Calculated properties

According to HSE06, SnSe2 in Fd-3m (on the lattice of SnS2) has a calculated VBM–CBM gap of 0.52 eV. Experimentally, unstrained SnSe2 (P-3m1) has a band gap of 1.02 eV.
At the r2SCAN level, Nb2Cr2C3 in C2/m, #12 shows a cell parameter a of 10.38 Å, a cell parameter along the b axis of 3.034 Å, a lattice constant c of 5.174 Å, a D_calc of 7.049 g/cm3, an average distance from each atom to its closest neighbor of 2.021 Å and a β (conventional cell) of 109.6 deg.
According to vdW-DF-C09, Co2Ru3Mo in P-6m2, #187 (remark: doubtful: it includes the strain energy of another functional's geometry) has a heat of formation of 0.14 eV per atom.
At the HSE06 level, CdHg3Zn3Te7 in R3m shows an absorption edge at α = 10 μm⁻¹ of 2.202 eV, a reflectivity R(λ = 589 nm) of 29.51 %, an index of refraction at 589 nm of 3.322, an optical extinction coefficient at a wavelength of 589 nm of 0.414, an index of refraction at 193 nm of 1.954 and an optical extinction coefficient at a wavelength of 193 nm of 1.973.
At the r²SCAN+D3(BJ) level, C10H18Br2N4S2Sn in P-1 (at 6 GPa) shows a distance from C to its farthest first-shell neighbor of 1.344 Å and a change in cell volume of -20.99 %.
According to HSE12s, TiNb3SSe7 in Pm has a magnetization M of 0.25 μB per atom.
According to rVV10, C4Cl3CoO4Si in R3, #146 has a calculated direct gap E_g,dir of 3.424 eV.
At the optB88-vdW level, SnCuF6 in I4/m, #87 shows a largest atomic spin magnetic moment of 0.730 μB.